Al₄In₂Te₃Se₃, two-dimensional (2D) nanosheet; PET-MAD-S 1.6 (machine-learned potential); energy of mixing from In2TeSe and Al2TeSe as such sheets: 5.124 meV/atom
AlIn₅Te₃Se₃, two-dimensional (2D) nanosheet; DFT (LDA) (remark: doubtful: it includes the strain energy of another functional's geometry); energy of mixing from In2TeSe and Al2TeSe as such sheets: -6.858 meV/atom